formula & symmetry & case & theory & remark & conduction-band effective mass [m_e] & experiment \\
\hline
tetragonal zircon BiVO$_{4}$ & - & ε$_{biax}$ = -1.2% in the (001) plane & PBEsol & - & 1.12 & - \\
monoclinic GaAl$_{2}$P$_{3}$ & Cc, No. 9 & - & EV93 & doubtful & 0.39 & - \\
rhombohedral ordered SnS$_{0.2}$Se$_{0.6}$Te$_{0.2}$ & R3m, No. 160 & - & r²SCAN & doubtful: the gap is so narrow that the bands may be inverted & 0.13 & - \\
Ba2TlPCl2 & P-6m2 & - & MS2 & - & 0.45 & - \\
triclinic C$_{7}$H$_{6}$ClN$_{3}$O$_{4}$S$_{2}$ & P1, No. 1 & - & rVV10 & doubtful: the cell isn't fully relaxed & 4.32 & - \\
sphalerite ZnTe & - & +3.6% [110]/[001] shear strain & r²SCAN & - & 0.11 & unstrained ZnTe (F-43m): electron mass = 0.124 m_e (conduction band edge) \\
tetragonal Al$_{2}$GeSe & I$\bar{4}$2d, No. 122 & (001) in-plane biaxial strain of -2.4%, no out-of-plane cell relaxation & HSE06 & - & 0.32 & - \\
cubic perovskite SrSnO$_{3}$ & - & ε$_{biax}$ = -1.5% in the (111) plane & HSE03 & - & 0.24 & - \\
monoclinic AlGaO$_{3}$ & C2/c, No. 15 & - & r²SCAN & - & 0.35 & - \\
N & Cmcm & at 3 GPa & rev-vdW-DF2 & - & 1.55 & - \\
SnAsSe & Pnna & on the lattice of GeAsSe & r2SCAN+rVV10 & doubtful & 0.33 & - \\
alpha-Si$_{3}$N$_{4}$ & - & +1.8% [0001]/[11$\bar{2}$0] shear strain & PBEsol & - & 0.69 & Si3N4 (amorphous): electron mass = 0.5 m_e (film, approximate value) \\
tetragonal CaAgTeF & P4/nmm, No. 129 & uniaxial strain ∥ [001]: +1% & r²SCAN & - & 0.26 & - \\
monoclinic C$_{18}$H$_{8}$N$_{4}$O$_{2}$ & C2/m, No. 12 & P = 4 GPa & optB86b-vdW & doubtful & 1.23 & - \\
trigonal ordered LiTaSe$_{0.5}$Te$_{1.5}$ & P3m1, No. 156 & P = 2 GPa & WC & - & 0.42 & - \\
tetragonal TiGeO$_{4}$ & I$\bar{4}$, No. 82 & ε$_{biax}$ = +1.5% in the (001) plane & HSE06 & doubtful & 3.48 & - \\
cubic SrSiCl$_{6}$ & Fm$\bar{3}$m, No. 225 & - & r²SCAN & - & 0.51 & - \\
trigonal KFeAlH$_{6}$ & P312, No. 149 & - & HSEsol & - & 1.46 & - \\
trigonal LaLiCdAs$_{2}$ & P3m1, No. 156 & ε$_{biax}$ = -1.5% in the (0001) plane & SCAN & - & 0.44 & - \\
trigonal Ba$_{6}$SbP$_{5}$ & P31m, No. 157 & - & BLYP & - & 0.34 & - \\
ZnAl$_{2}$O$_{4}$ spinel & Fd$\bar{3}$m, No. 227 & +1.5% [001]/[110] shear strain & GLLB-SC & - & 0.40 & - \\
Ga3Al5PAs7 & R3m & at 1.5 GPa & PBEsol & doubtful & 0.33 & - \\
cubic CsPbCl$_{3}$ & Pm$\bar{3}$m, No. 221 & - & SCAN & - & 0.27 & - \\
cubic ordered Sr$_{0.5}$Ca$_{0.5}$Y$_{2}$O$_{4}$ & F$\bar{4}$3m, No. 216 & ε$_{biax}$ = -1.6% in the (001) plane & r²SCAN & - & 0.47 & - \\
tetragonal CClAs & I4mm, No. 107 & - & MVS & - & 1.34 & - \\
monoclinic Ba$_{2}$In$_{2}$O$_{5}$ & C2/m, No. 12 & - & SCAN & - & 0.32 & - \\
tetragonal Al$_{3}$Sc$_{2}$In$_{2}$N$_{7}$ & I4/mmm, No. 139 & (001) in-plane biaxial strain of +1.5%, no out-of-plane cell relaxation & r²SCAN & - & 0.37 & - \\
monoclinic C$_{6}$N$_{6}$O$_{3}$ & P2$_{1}$, No. 4 & P = 2 GPa & rVV10 & - & 2.12 & - \\
MgInGaTe4 & I-4 & - & LDA & - & 0.11 & - \\
rhombohedral LaFCl$_{2}$ & R3m, No. 160 & - & HSE06+D3 & - & 1.26 & - \\
monoclinic C$_{6}$H$_{8}$P$_{2}$O$_{4}$S & P2$_{1}$/m, No. 11 & - & LDA & - & 4.32 & - \\
trigonal BiSbSe$_{2}$Te & P3m1, No. 156 & - & LDA & - & 0.26 & - \\